According to GGA-PBEsol, diffusion of the pair of substitutional As and a vacancy on Si sites along the coincidence interface of tetragonal WSi2(110) with Ti-terminated TiN(111) (matched at 4:9 surface cells, rotated by 0.2°, TiN strained by 1.2% and 0.4%) (remark: the same calculation in r2SCAN missed its lab check; an idealized interface) has a defect formation energy at the boundary minus that of the same defect in bulk WSi2 of -0.91 eV.